Computed values

Formula, Symmetry, Case, Functional, Distance between the Zr-N neighbours that the load stretches most (at 0% tensile strain) [Å], Distance between the Zr-N neighbours that the load stretches most (at 1.2% tensile strain) [Å], Distance between the Zr-N neighbours that the load stretches most (at 3% tensile strain) [Å], Distance between the Zr-N neighbours that the load stretches most (at 6% tensile strain) [Å], Distance between the Zr-N neighbours that the load stretches most (at 9% tensile strain) [Å], Distance between the Zr-N neighbours that the load stretches most (at 12% tensile strain) [Å]
ZrN, Fm-3m, "in uniaxial strain normal to (110), lateral lattice held", r²SCAN, 2.293, 2.307, 2.328, 2.363, 2.398, 2.435